Within r²SCAN, scandium gold silicide (Sc3Au4Si2) (C2/m, monoclinic) is found to have a spectral reflectance R(λ) at 450 nm of 46 %, a spectral reflectance R(λ) at 550 nm of 50 %, a spectral reflectance R(λ) at 633 nm of 50 % and a spectral reflectance R(λ) at 650 nm of 50 %. Sc2CrFe3 (P63/mmc) was studied in r²SCAN, where its spectral reflectance R(λ) at 450 nm equals 52 %, its spectral reflectance R(λ) at 550 nm equals 55 %, its spectral reflectance R(λ) at 633 nm equals 55 % and its spectral reflectance R(λ) at 650 nm equals 55 %. Within r²SCAN, vanadium rhodium silicide (V6RhSi) (Pm-3, cubic) is found to have a spectral reflectance R(λ) at 450 nm of 61 %, a spectral reflectance R(λ) at 550 nm of 67 %, a spectral reflectance R(λ) at 633 nm of 69 % and a spectral reflectance R(λ) at 650 nm of 70 %. Within r²SCAN, intermetallic TiNbWIr (F-43m, cubic) is found to have a spectral reflectance R(λ) at 450 nm of 61 %, a spectral reflectance R(λ) at 550 nm of 63 %, a spectral reflectance R(λ) at 633 nm of 70 % and a spectral reflectance R(λ) at 650 nm of 71 %. Within r²SCAN, BaMg2Ag2Sn2 (R-3m) is found to have a spectral reflectance R(λ) at 450 nm of 51 %, a spectral reflectance R(λ) at 550 nm of 47 %, a spectral reflectance R(λ) at 633 nm of 45 % and a spectral reflectance R(λ) at 650 nm of 45 %. Within r²SCAN, LaY3Pd12 (P4/mmm) is found to have a spectral reflectance R(λ) at 450 nm of 57 %, a spectral reflectance R(λ) at 550 nm of 50 %, a spectral reflectance R(λ) at 633 nm of 43 % and a spectral reflectance R(λ) at 650 nm of 42 %. La3Zn2Ga (P4/mmm) was studied in r²SCAN, where its spectral reflectance R(λ) at 450 nm equals 63 %, its spectral reflectance R(λ) at 550 nm equals 62 %, its spectral reflectance R(λ) at 633 nm equals 59 % and its spectral reflectance R(λ) at 650 nm equals 59 %. Within r²SCAN, copper sulfide (Cu5S4) (I-42m, tetragonal) is found to have a spectral reflectance R(λ) at 450 nm of 20 %, a spectral reflectance R(λ) at 550 nm of 3 %, a spectral reflectance R(λ) at 633 nm of 59 % and a spectral reflectance R(λ) at 650 nm of 66 %. intermetallic Y2Ag (Pnma, orthorhombic) was studied in r²SCAN, where its spectral reflectance R(λ) at 450 nm equals 43 %, its spectral reflectance R(λ) at 550 nm equals 52 %, its spectral reflectance R(λ) at 633 nm equals 53 % and its spectral reflectance R(λ) at 650 nm equals 53 %. lanthanum nickel silicide (LaNi2Si2) (P4/nmm, tetragonal) was studied in r²SCAN, where its spectral reflectance R(λ) at 450 nm equals 40 %, its spectral reflectance R(λ) at 550 nm equals 44 %, its spectral reflectance R(λ) at 633 nm equals 45 % and its spectral reflectance R(λ) at 650 nm equals 46 %. MgRh2Sn2 (P4/mbm) was studied in r²SCAN, where its spectral reflectance R(λ) at 450 nm equals 43 %, its spectral reflectance R(λ) at 550 nm equals 48 %, its spectral reflectance R(λ) at 633 nm equals 50 % and its spectral reflectance R(λ) at 650 nm equals 50 %. Within r²SCAN, barium zirconium vanadium sulfide (Ba2ZrVS6) (Fm-3m, cubic) is found to have a spectral reflectance R(λ) at 450 nm of 33 %, a spectral reflectance R(λ) at 550 nm of 31 %, a spectral reflectance R(λ) at 633 nm of 29 % and a spectral reflectance R(λ) at 650 nm of 29 %. Within r²SCAN, intermetallic ZnGa4 (P4/mmm, tetragonal) is found to have a spectral reflectance R(λ) at 450 nm of 82 %, a spectral reflectance R(λ) at 550 nm of 84 %, a spectral reflectance R(λ) at 633 nm of 84 % and a spectral reflectance R(λ) at 650 nm of 84 %. VMoIrSi (F-43m) was studied in r²SCAN, where its spectral reflectance R(λ) at 450 nm equals 60 %, its spectral reflectance R(λ) at 550 nm equals 63 %, its spectral reflectance R(λ) at 633 nm equals 60 % and its spectral reflectance R(λ) at 650 nm equals 59 %. Mg6Pd2Pt (P-3m1) was studied in r²SCAN, where its spectral reflectance R(λ) at 450 nm equals 61 %, its spectral reflectance R(λ) at 550 nm equals 66 %, its spectral reflectance R(λ) at 633 nm equals 69 % and its spectral reflectance R(λ) at 650 nm equals 69 %. intermetallic MgNi4Zn3 (P4/mmm, tetragonal) was studied in r²SCAN, where its spectral reflectance R(λ) at 450 nm equals 43 %, its spectral reflectance R(λ) at 550 nm equals 57 %, its spectral reflectance R(λ) at 633 nm equals 63 % and its spectral reflectance R(λ) at 650 nm equals 63 %. intermetallic Ba2Ir2Zn3Ga (Cm, monoclinic) was studied in r²SCAN, where its spectral reflectance R(λ) at 450 nm equals 50 %, its spectral reflectance R(λ) at 550 nm equals 55 %, its spectral reflectance R(λ) at 633 nm equals 55 % and its spectral reflectance R(λ) at 650 nm equals 55 %. Ca2Pt7InP3 (I-4m2) was studied in r²SCAN, where its spectral reflectance R(λ) at 450 nm equals 48 %, its spectral reflectance R(λ) at 550 nm equals 52 %, its spectral reflectance R(λ) at 633 nm equals 57 % and its spectral reflectance R(λ) at 650 nm equals 57 %. intermetallic CaCuAgSn2 (I-4m2, tetragonal) was studied in r²SCAN, where its spectral reflectance R(λ) at 450 nm equals 52 %, its spectral reflectance R(λ) at 550 nm equals 42 %, its spectral reflectance R(λ) at 633 nm equals 42 % and its spectral reflectance R(λ) at 650 nm equals 42 %. Within r²SCAN, intermetallic La2Pd3Al4Sn (P-4m2, tetragonal) is found to have a spectral reflectance R(λ) at 450 nm of 51 %, a spectral reflectance R(λ) at 550 nm of 55 %, a spectral reflectance R(λ) at 633 nm of 53 % and a spectral reflectance R(λ) at 650 nm of 53 %. Within r²SCAN, titanium nickel arsenide (Ti2Ni9As) (P4/mmm, tetragonal) is found to have a spectral reflectance R(λ) at 450 nm of 62 %, a spectral reflectance R(λ) at 550 nm of 61 %, a spectral reflectance R(λ) at 633 nm of 62 % and a spectral reflectance R(λ) at 650 nm of 63 %. Ba3Pd2Pt7 (R-3m) was studied in r²SCAN, where its spectral reflectance R(λ) at 450 nm equals 53 %, its spectral reflectance R(λ) at 550 nm equals 58 %, its spectral reflectance R(λ) at 633 nm equals 57 % and its spectral reflectance R(λ) at 650 nm equals 57 %. Within r²SCAN, intermetallic CuAu3 (I4/mmm, tetragonal) is found to have a spectral reflectance R(λ) at 450 nm of 47 %, a spectral reflectance R(λ) at 550 nm of 59 %, a spectral reflectance R(λ) at 633 nm of 71 % and a spectral reflectance R(λ) at 650 nm of 74 %. calcium rhodium palladium arsenide (Ca2Rh4PdAs3) (P-4m2, tetragonal) was studied in r²SCAN, where its spectral reflectance R(λ) at 450 nm equals 48 %, its spectral reflectance R(λ) at 550 nm equals 50 %, its spectral reflectance R(λ) at 633 nm equals 57 % and its spectral reflectance R(λ) at 650 nm equals 58 %.